{"compound": "intermetallic PdCo3", "space_group": "P-6m2", "method": "PBEsol", "cell volume per atom [Å³ per atom]": 11.6}
{"compound": "indium gallium arsenide InGa2As3", "space_group": "P6_3mc", "method": "PET-OMat-S (machine-learned potential)", "cell volume per atom [Å³ per atom]": 25.8}
{"compound": "indium gallium phosphide In5GaP6", "space_group": "P3m1", "system": "[0001] axis strained uniaxially by -0.75%", "method": "HSE06@PBE", "calculated band gap [eV]": 1.22}
{"compound": "Sc2SeTe2", "system": "ultrathin sheet, uniaxially strained in-plane by +1%, normal to a shortest lattice vector", "method": "HSE06", "ionization potential (IP) [eV]": 5.76}
{"compound": "BaNb2Ta2O11", "space_group": "R-3m", "method": "PBE", "ΔHf [eV per atom]": -2.81}
{"compound": "gallium scandium indium nitride GaSc2In2N5", "space_group": "R3m", "method": "revPBE", "electron band mass [m_e]": 0.19}
{"compound": "indium aluminum oxide InAlO3", "space_group": "R3c", "system": "(10-10) biaxial strain, ε = -0.5%", "method": "PBE", "c [Å]": 13.45, "crystal density [g/cm3]": 6.017, "average nearest-neighbor distance ⟨dNN⟩ [Å]": 1.946, "shortest O nearest-neighbour distance [Å]": 1.899, "longest O–neighbour distance in the first coordination sphere [Å]": 2.309, "perpendicular strain ε⊥ along the (10-10) normal [%]": 0.332}
{"compound": "lutetium yttrium titanium oxide LuYTi2O6", "space_group": "P4/mmm", "system": "cell parameters taken from LuYAl2O6", "method": "PBE", "DOS within ~0.2 eV of EF [states/eV per atom]": 0.319}
{"compound": "cubic WO3", "system": "[110] axis strained uniaxially by -2%", "method": "MACE-MPA-0 (machine-learned potential)", "remark": "without LO-TO splitting", "highest phonon wavenumber at q = 0 (without LO–TO splitting) [cm-1]": 609}
{"compound": "gallium sulfide GaS", "system": "ultrathin sheet", "method": "LDA", "ionization potential (IP) [eV]": 6.28}
{"compound": "GeSi4C5", "space_group": "I-4m2", "method": "PBE", "bulk elastic modulus [GPa]": 204}
{"compound": "Al4C2Ge", "space_group": "R3m", "method": "r²SCAN", "cell volume per atom [Å³ per atom]": 14.3}